Computed values

With r2SCAN on HSE06 geometries, we obtain for a pair made of substitutional Zn on the Al site and substitutional Y on the Al site in sapphire (Al2O3) (charge +2, spin 3/2, about C1 symmetry, nucleus: O with 3 Al at 1.90 to 1.96 Å, 2.81 Å from the atom with the most spin) (remark: the ground state is unsure) a ¹⁷O NQCC of -9.41 MHz and a net spin within the atom's Voronoi cell of 0.612 electrons. Calculations on a pair made of Li at an interstitial site and substitutional N on the O site in monoclinic HfO2 (P2_1/c, #14) (charge +1, spin 1/2, on the O site with 3 Hf at a mean 2.08 Å, about C1 symmetry, nucleus: O with 3 Hf at 2.07 to 2.15 Å and 1 Li at 2.27 Å, 2.67 Å from the atom with the most spin) with r2SCAN on HSE06 geometries (remark: this charge is never the stable one) yield a ¹⁷O NQCC of -1.21 MHz and a net spin within the atom's Voronoi cell of 0.042 electrons. With r2SCAN on HSE06 geometries, we obtain for substitutional W on the Zr site in baddeleyite (ZrO2) (charge -1, spin 3/2, about C1 symmetry, nucleus: O with 3 Zr at 2.14 to 2.25 Å and 1 W at 2.15 Å, 2.15 Å from the atom with the most spin) a ¹⁷O NQCC of -1.72 MHz and a net spin within the atom's Voronoi cell of 0.076 electrons. With DFT-HSE06, we obtain for substitutional Zn on the Ti site in tetragonal SrTiO3 (I4/mcm, #140) (charge -1, spin 1/2, about C1 symmetry, nucleus: O with 2 Ti at 1.89 to 2.08 Å and 3 Sr at 2.70 to 2.79 Å, 5.1 Å from the atom with the most spin) (remark: this charge is never the stable one; some of the distortion may be the host's own; the sign means little, as η is near 1) a ¹⁷O NQCC of 1.14 MHz and a η_EFG of 0.90. With r2SCAN on HSE06 geometries, we obtain for Ir at an interstitial site in α-quartz SiO2 (P3_221, #154) (charge 0, spin 1/2, about C1 symmetry, nucleus: O with 2 Si at 1.61 Å, 3.35 Å from the atom with the most spin) a ¹⁷O NQCC of -4.98 MHz and a net spin within the atom's Voronoi cell of 0.002 electrons. Calculations on substitutional Os on the Ge site in argutite (GeO2) (charge +1, spin 3/2, about D2h symmetry, nucleus: O with 3 Ge at 1.88 to 1.91 Å, 3.45 Å from the atom with the most spin, mean of 4 alike) with r2SCAN on HSE06 geometries (remark: the ground state is unsure) yield a ¹⁷O NQCC of 8.00 MHz and a net spin within the atom's Voronoi cell of 0.012 electrons. With DFT-HSE06, we obtain for a pair made of the Zn vacancy and substitutional Ag on the Zn site in wurtzite ZnO (charge 0, spin 1/2, about Cs symmetry, nucleus: O with 4 Zn at 1.98 Å, 2.98 Å from the atom with the most spin) (remark: the sign means little, as η is near 1) a ¹⁷O NQCC of -0.45 MHz and a η_EFG of 0.98. Calculations on substitutional Co on the Hf site in hafnium zirconium oxide HfZrO4 (Pc, #7) (polar orthorhombic phase, Hf and Zr in alternate (001) planes, charge -2, spin 3/2, about C1 symmetry, nucleus: O with 1 Hf at 2.09 Å, 2 Zr at 2.11 to 2.19 Å and 1 Co at 2.26 Å, 2.26 Å from the atom with the most spin) with PBEsol on HSE06 geometries (remark: the sign means little, as η is near 1) yield a ¹⁷O NQCC of 0.57 MHz. With r2SCAN on HSE06 geometries, we obtain for a pair made of substitutional Si on the Y site and substitutional Si on the Y site in cubic Y2O3 (Ia-3, #206) (charge +1, spin 1/2, on the Y site with 6 O at a mean 2.28 Å and the Y site with 6 O at a mean 2.28 Å, about C1 symmetry, nucleus: O with 4 Y at 2.20 to 2.33 Å, 3.99 Å from the atom with the most spin) (remark: this charge is never the stable one) a ¹⁷O NQCC of -0.73 MHz and a net spin within the atom's Voronoi cell of 0.054 electrons. Calculations on Sc on Hf's site in HfSiO4 (I41/amd) (charge +1, spin 1, about C1 symmetry, nucleus: O with 1 Si at 1.60 Å, 1 Hf at 2.19 Å and 1 Sc at 2.29 Å, 2.73 Å from the atom with the most spin) with DD-PBE0 on HSE06 geometries (remark: a lower, rearranged state exists; the sign means little, as η is near 1) yield a ¹⁷O NQCC of 3.06 MHz. Calculations on substitutional Ru on the Ti site in rutile TiO2 (charge 0, spin 1, about D2h symmetry, nucleus: O with 3 Ti at 1.95 to 1.98 Å, 4.08 Å from the atom with the most spin, mean of 8 alike) with r2SCAN on HSE06 geometries yield a ¹⁷O NQCC of 1.35 MHz and a net spin within the atom's Voronoi cell of 0.003 electrons. With r2SCAN on HSE06 geometries, we obtain for Al on Si's site next to interstitial H in ZrSiO4 (I41/amd) (charge +1, spin 1/2, about C1 symmetry, nucleus: O with 1 Al at 1.81 Å and 2 Zr at 2.23 to 2.34 Å, with the most spin) a ¹⁷O NQCC of -11.4 MHz and a net spin within the atom's Voronoi cell of 0.689 electrons. Calculations on C at an interstitial site in monoclinic Ga2O3 (charge +1, spin 1/2, about C1 symmetry, nucleus: O with 1 C at 1.34 Å and 2 Ga at 1.93 to 2.05 Å, 1.34 Å from the atom with the most spin) with r2SCAN on HSE06 geometries (remark: this charge is never the stable one; the sign means little, as η is near 1) yield a ¹⁷O NQCC of 7.12 MHz.